Calculated properties

AuCoS2 in P63/mmc, Ir substituting for Co, 1 in 8 by hybrid DFT (HSE06) => substitution energy E_sub 0.1 eV
IrCs3O4 in I4/mmm, N_O center, 1 of 16 replaced by r²SCAN+D3(BJ)-ATM => net spin magnetisation per cell 7 μ_B, maximum site-projected spin moment 0.784 μ_B
ZrTi2H4 in Fd-3m, Hf substituting for Ti, 1 in 16 by hybrid DFT (HSE06) (remark: doubtful: the k-points may have missed a band edge, or a crossing of bands) => calculated widest band gap in the vicinity of the Fermi level 0.284 eV, calculated E_LUMO − E_HOMO 0.284 eV
MgLa2 in Cmcm, (001) surface, 5.7 Å film by r²SCAN+SOC (remark: doubtful: it includes the strain energy of another functional's geometry) => specific surface energy 0.8 J/m²